Calculated properties

Formula & Theory & γ$_{int}$ [J m⁻²] \\
\hline
Ag/4H-SiC (0001) & DFT (r2SCAN) & 2.15 \\
WB$_2$/AlN (10$\bar{1}$0) & DFT (r2SCAN) & 2.39 \\
V2Ga5 on AlGaAs2(110) & DFT (r2SCAN) & 1.13 \\
ZrIr$_3$/AlGaAs$_2$ (001) & DFT (r2SCAN) & 0.34 \\